DFT results

Al2O3 film on a cation-terminated (001) In0.5Ga0.5As substrate, Al atom (bonded to 4 O at 1.75 to 1.80 Å; 2.0 Å from the defect's centre; 3.4 Å into the amorphous Al2O3 from the interface) at an O vacancy (charge +2; 1.7 Å into the amorphous Al2O3 from the interface) in a stack | HSE06 hybrid DFT (remark: one small model of the interface; the alloy is an ordered stand-in) | intrinsic-atomic-orbital (IAO) charge of Al (ground state): 1.33 e
Si3N4 on the polar faces of Al0.25Ga0.75N, Al atom (bonded to 4 N at 1.88 to 1.96 Å; 1.9 Å from the defect's centre; 1.3 Å into the Al0.25Ga0.75N from the interface at the N face (000-1) of Al0.25Ga0.75N) at an N dangling bond (backed by two Al and one Ga) (charge 0; spin moment 1 μB; 1.0 Å into the Al0.25Ga0.75N from the interface at the N face (000-1) of Al0.25Ga0.75N) in a stack | HSE06 hybrid DFT (remark: one small model of the interface) | intrinsic-atomic-orbital (IAO) charge of Al (ground state): 1.11 e
Al2O3 film on the Al0.25Ga0.75N(0001) substrate, Al atom (bonded to 5 O at 1.78 to 1.96 Å; bonded to the added O; 1.7 Å into the amorphous Al2O3 from the interface at the Ga face (0001) of Al0.25Ga0.75N) at a Ga dangling bond (backed by three N) with added OH (charge 0; 0.3 Å into the amorphous Al2O3 from the interface at the Ga face (0001) of Al0.25Ga0.75N) in a stack | HSE06 hybrid DFT (remark: one small model of the interface; the glass has partly ordered) | intrinsic-atomic-orbital (IAO) charge of Al (ground state): 1.31 e
Al2O3 on GaN(0001), Al atom (bonded to 1 H at 1.66 Å and 5 O at 1.80 to 2.01 Å; bonded to the added H; 3.6 Å into the amorphous Al2O3 from the interface at the N face (000-1) of GaN) at interstitial H (charge -1; 3.2 Å into the amorphous Al2O3 from the interface at the N face (000-1) of GaN) in a stack | HSE06 hybrid DFT (remark: one small model of the interface; the glass has partly ordered; includes a wider rearrangement of the stack) | intrinsic-atomic-orbital (IAO) charge of Al (ground state): 1.18 e